DFT results

crystal; symmetry; case; theory; IP [eV]
BiSi2NbO8; No. 119; (100)-oriented surface, d_slab = 3.4 Å; DFT (PBE); 6.71